- orthorhombic RuV₁₁ (space group Immm), (001) facet, 6.2 Å film: HSE06 hybrid DFT near-Fermi-level density of states (DOS, window half-width ≈ 0.2 eV) 0.928 states/eV per atom
- trigonal PtZrSe₂Te₂ (space group P3m1), Zr_{Pt}[0] center (next to 3 Se and 3 Te), 36-atom cell, from the pure elements: r2SCAN+rVV10 ΔEf -1.53 eV